Calculated properties

PdAu4Zn (C2/m) / r2SCAN meta-GGA / mean atoms-in-molecules (AIM) basin volume for Pd: 15.7 Å^3 / mean atoms-in-molecules (AIM) basin volume for Au: 17.9 Å^3 / mean atoms-in-molecules (AIM) basin volume for Zn: 11.4 Å^3
tetragonal CaCu4Zn8 (I4/mmm) / r2SCAN meta-GGA / mean atoms-in-molecules (AIM) basin volume for Ca: 13.0 Å^3 / mean atoms-in-molecules (AIM) basin volume for Cu: 13.8 Å^3 / mean atoms-in-molecules (AIM) basin volume for Zn: 14.8 Å^3
triclinic Si2As2O7 (P-1) / r²SCAN+rVV10 / mean atoms-in-molecules (AIM) basin volume for Si: 2.8 Å^3 / mean atoms-in-molecules (AIM) basin volume for As: 17.2 Å^3 / mean atoms-in-molecules (AIM) basin volume for O: 16.5 Å^3
triclinic C16H14N4NiO6S4 (P-1) / r²SCAN+rVV10 / mean atoms-in-molecules (AIM) basin volume for Ni: 12.3 Å^3 / mean atoms-in-molecules (AIM) basin volume for C: 9.5 Å^3 / mean atoms-in-molecules (AIM) basin volume for O: 16.9 Å^3 / mean atoms-in-molecules (AIM) basin volume for N: 13.3 Å^3 / mean atoms-in-molecules (AIM) basin volume for H: 4.4 Å^3 / mean atoms-in-molecules (AIM) basin volume for S: 27.0 Å^3
orthorhombic Sc5HfGa6 (Immm) / r2SCAN meta-GGA / mean atoms-in-molecules (AIM) basin volume for Sc: 12.2 Å^3 / mean atoms-in-molecules (AIM) basin volume for Hf: 18.0 Å^3 / mean atoms-in-molecules (AIM) basin volume for Ga: 23.9 Å^3
tetragonal HfAg3Zn12 (P4/mmm) / r2SCAN meta-GGA / mean atoms-in-molecules (AIM) basin volume for Hf: 15.0 Å^3 / mean atoms-in-molecules (AIM) basin volume for Ag: 17.8 Å^3 / mean atoms-in-molecules (AIM) basin volume for Zn: 14.5 Å^3
orthorhombic AgInHfS4 (Imma) / r2SCAN meta-GGA / mean atoms-in-molecules (AIM) basin volume for Ag: 22.4 Å^3 / mean atoms-in-molecules (AIM) basin volume for In: 15.3 Å^3 / mean atoms-in-molecules (AIM) basin volume for Hf: 12.4 Å^3 / mean atoms-in-molecules (AIM) basin volume for S: 26.8 Å^3
orthorhombic SrAg6Zn6 (Immm) / r2SCAN meta-GGA / mean atoms-in-molecules (AIM) basin volume for Sr: 17.8 Å^3 / mean atoms-in-molecules (AIM) basin volume for Ag: 19.4 Å^3 / mean atoms-in-molecules (AIM) basin volume for Zn: 14.9 Å^3
monoclinic Ti2CuAu2 (C2/m) / r2SCAN meta-GGA / mean atoms-in-molecules (AIM) basin volume for Ti: 10.9 Å^3 / mean atoms-in-molecules (AIM) basin volume for Cu: 14.1 Å^3 / mean atoms-in-molecules (AIM) basin volume for Au: 21.7 Å^3
PdPt2Ga2 (C2/m) / r2SCAN meta-GGA / mean atoms-in-molecules (AIM) basin volume for Pd: 16.8 Å^3 / mean atoms-in-molecules (AIM) basin volume for Pt: 20.2 Å^3 / mean atoms-in-molecules (AIM) basin volume for Ga: 11.2 Å^3
Ca2Ni16In (R3m) / r2SCAN meta-GGA / mean atoms-in-molecules (AIM) basin volume for Ca: 12.1 Å^3 / mean atoms-in-molecules (AIM) basin volume for Ni: 12.7 Å^3 / mean atoms-in-molecules (AIM) basin volume for In: 14.7 Å^3
monoclinic Pt3Zn (C2/m) / r2SCAN meta-GGA / mean atoms-in-molecules (AIM) basin volume for Pt: 16.4 Å^3 / mean atoms-in-molecules (AIM) basin volume for Zn: 10.2 Å^3
triclinic Ba4UPu3O12 (P-1) / r²SCAN+U / mean atoms-in-molecules (AIM) basin volume for Ba: 24.4 Å^3 / mean atoms-in-molecules (AIM) basin volume for U: 15.1 Å^3 / mean atoms-in-molecules (AIM) basin volume for Pu: 16.4 Å^3 / mean atoms-in-molecules (AIM) basin volume for O: 15.0 Å^3
monoclinic RuSbO4 (P2_1/c) / r2SCAN meta-GGA / mean atoms-in-molecules (AIM) basin volume for Ru: 11.9 Å^3 / mean atoms-in-molecules (AIM) basin volume for Sb: 9.3 Å^3 / mean atoms-in-molecules (AIM) basin volume for O: 11.6 Å^3
trigonal AgTaMoO6 (P-31c) / r2SCAN meta-GGA / mean atoms-in-molecules (AIM) basin volume for Ag: 17.7 Å^3 / mean atoms-in-molecules (AIM) basin volume for Ta: 9.1 Å^3 / mean atoms-in-molecules (AIM) basin volume for Mo: 8.6 Å^3 / mean atoms-in-molecules (AIM) basin volume for O: 13.6 Å^3
monoclinic Rb2HgPoS (P2_1/m) / r²SCAN+rVV10 / mean atoms-in-molecules (AIM) basin volume for Rb: 30.9 Å^3 / mean atoms-in-molecules (AIM) basin volume for Hg: 34.0 Å^3 / mean atoms-in-molecules (AIM) basin volume for Po: 59.9 Å^3 / mean atoms-in-molecules (AIM) basin volume for S: 38.6 Å^3
Sr2Pd5Sb3 (Ibam) / r2SCAN meta-GGA / mean atoms-in-molecules (AIM) basin volume for Sr: 19.1 Å^3 / mean atoms-in-molecules (AIM) basin volume for Pd: 22.4 Å^3 / mean atoms-in-molecules (AIM) basin volume for Sb: 24.9 Å^3
rhombohedral RhCu6 (R-3m) / r2SCAN meta-GGA / mean atoms-in-molecules (AIM) basin volume for Rh: 15.5 Å^3 / mean atoms-in-molecules (AIM) basin volume for Cu: 11.3 Å^3
monoclinic Cs3CmF6 (P2_1/c) / r2SCAN meta-GGA / mean atoms-in-molecules (AIM) basin volume for Cs: 37.3 Å^3 / average Bader volume of Cm: 18.0 Å^3 / mean atoms-in-molecules (AIM) basin volume for F: 19.0 Å^3
AgMn4O8 (I4/m) / r²SCAN+U / mean atoms-in-molecules (AIM) basin volume for Ag: 19.4 Å^3 / mean atoms-in-molecules (AIM) basin volume for Mn: 6.9 Å^3 / mean atoms-in-molecules (AIM) basin volume for O: 11.4 Å^3
triclinic Ba(OH)I·4H2O (P-1) / r²SCAN+rVV10 / mean atoms-in-molecules (AIM) basin volume for Ba: 23.9 Å^3 / mean atoms-in-molecules (AIM) basin volume for O: 17.4 Å^3 / mean atoms-in-molecules (AIM) basin volume for H: 2.3 Å^3 / mean atoms-in-molecules (AIM) basin volume for I: 53.0 Å^3
orthorhombic CsYBeTe3 (Cmcm) / r²SCAN+rVV10 / mean atoms-in-molecules (AIM) basin volume for Cs: 39.2 Å^3 / mean atoms-in-molecules (AIM) basin volume for Y: 15.9 Å^3 / mean atoms-in-molecules (AIM) basin volume for Be: 3.6 Å^3 / mean atoms-in-molecules (AIM) basin volume for Te: 49.7 Å^3
orthorhombic CaRhPtAl5 (Imm2) / r2SCAN meta-GGA / mean atoms-in-molecules (AIM) basin volume for Ca: 14.4 Å^3 / mean atoms-in-molecules (AIM) basin volume for Rh: 36.6 Å^3 / mean atoms-in-molecules (AIM) basin volume for Pt: 38.3 Å^3 / mean atoms-in-molecules (AIM) basin volume for Al: 11.0 Å^3
CaAgCuF6 (P-1) / r²SCAN+U / mean atoms-in-molecules (AIM) basin volume for Ag: 16.0 Å^3 / mean atoms-in-molecules (AIM) basin volume for Ca: 12.0 Å^3 / mean atoms-in-molecules (AIM) basin volume for Cu: 9.1 Å^3 / mean atoms-in-molecules (AIM) basin volume for F: 14.5 Å^3
monoclinic TiP2O7 (P2_1/c) / r2SCAN meta-GGA / mean atoms-in-molecules (AIM) basin volume for Ti: 6.8 Å^3 / mean atoms-in-molecules (AIM) basin volume for P: 2.8 Å^3 / mean atoms-in-molecules (AIM) basin volume for O: 15.9 Å^3
Ca2CuGe3 (Pmm2) / r2SCAN meta-GGA / mean atoms-in-molecules (AIM) basin volume for Ca: 14.5 Å^3 / mean atoms-in-molecules (AIM) basin volume for Cu: 19.9 Å^3 / mean atoms-in-molecules (AIM) basin volume for Ge: 26.8 Å^3
monoclinic Sr3Th2UN6 (C2/m) / r2SCAN meta-GGA / mean atoms-in-molecules (AIM) basin volume for Sr: 18.1 Å^3 / mean atoms-in-molecules (AIM) basin volume for Th: 19.8 Å^3 / mean atoms-in-molecules (AIM) basin volume for U: 16.9 Å^3 / mean atoms-in-molecules (AIM) basin volume for N: 16.5 Å^3
tetragonal Y2Bi (I4/mmm) / r²SCAN+rVV10 / mean atoms-in-molecules (AIM) basin volume for Y: 21.6 Å^3 / mean atoms-in-molecules (AIM) basin volume for Bi: 44.9 Å^3
monoclinic Ca4BiSbI2 (P2/m) / r²SCAN+rVV10 / mean atoms-in-molecules (AIM) basin volume for Ca: 15.8 Å^3 / mean atoms-in-molecules (AIM) basin volume for Bi: 54.7 Å^3 / mean atoms-in-molecules (AIM) basin volume for Sb: 53.5 Å^3 / mean atoms-in-molecules (AIM) basin volume for I: 52.7 Å^3
tetragonal ZrTi3Rh2 (P4mm) / r2SCAN meta-GGA / mean atoms-in-molecules (AIM) basin volume for Zr: 17.5 Å^3 / mean atoms-in-molecules (AIM) basin volume for Ti: 12.1 Å^3 / mean atoms-in-molecules (AIM) basin volume for Rh: 21.5 Å^3
FrTl4Br5 (Immm) / r²SCAN+rVV10 / mean atoms-in-molecules (AIM) basin volume for Fr: 43.0 Å^3 / mean atoms-in-molecules (AIM) basin volume for Tl: 34.0 Å^3 / mean atoms-in-molecules (AIM) basin volume for Br: 41.0 Å^3
triclinic Au5In2Sb2 (P-1) / r2SCAN meta-GGA / mean atoms-in-molecules (AIM) basin volume for Au: 24.3 Å^3 / mean atoms-in-molecules (AIM) basin volume for In: 19.2 Å^3 / mean atoms-in-molecules (AIM) basin volume for Sb: 22.8 Å^3